First-principles data

DFT-LDA predicts that a nanosheet of WMoTe2S2 (remark: doubtful: it includes the strain energy of another functional's geometry) has an enthalpy of mixing from the two-dimensional end members WMoTe4 and WMoS4 of the same structure type of 5.523 meV per atom.
PET-OMAD-S (machine-learned potential) gives a nanosheet of WMoTeS3 an enthalpy of mixing from the two-dimensional end members WMoTe4 and WMoS4 of the same structure type of -31.62 meV per atom.